Computed values

According to rev-vdW-DF2, manganese diffusion in the Cu lattice (remark: the same calculation in r2SCAN missed its lab check) has an energy of substitutional Mn above the most favourable Mn configuration there of 0.00 eV and a relative stability of the Mn_Cu–V_Cu pair (energy above the most stable Mn state there) of 1.11 eV. According to DFT (r2SCAN), Mn diffusion along the coincidence interface of Rh(111) with O-terminated α-quartz SiO2(0001) (matched at 13:4 surface cells, rotated by 13.9°, SiO2 strained by -1.5% and -1.5%) (remark: this method missed its lab check; an idealized interface) has an energy of substitutional Mn above the most favourable Mn configuration there of 0.00 eV.